formula, symmetry, functional, result
Ru₆Fe₂TaTi₃Ge₄, R3̄m, r²SCAN, volume 14 Å3/atom
TlFeO2, P21, r2SCAN+U, maximum on-site magnetic moment 3.69 Bohr magnetons; magnetisation μ0M 0.00 T; ferromagnetic stabilization energy relative to the lowest competing magnetic order -273 meV per magnetic atom
TaSnAlO₆, P4̄2₁m, r2SCAN+rVV10, ρ 7.19 g/cm3; E_hull (compound itself excluded from the hull) 41 meV atom⁻¹; cohesive energy of the solid 6.41 eV/atom
Ga₂Cu₃Sb₃, P3, r2SCAN+rVV10, E_form -0.1 eV/atom